First-principles data

r2SCAN on r2SCAN+rVV10 geometries gives a surface Rh atom (bonded to 9 Rh, and to O of the adsorbate; 0.1 Å above the adsorbate-free surface's top heavy atom) beside intact adsorbed SiMe3(OH) on pristine Rh(111) (coverage 1.01 × 10¹⁴ cm⁻²) an atoms-in-molecules (AIM) charge on Rh in the ground state of 0.12 e and a Bader atomic charge q(Rh) in the core-hole final state, hole charge counted of -0.01 e.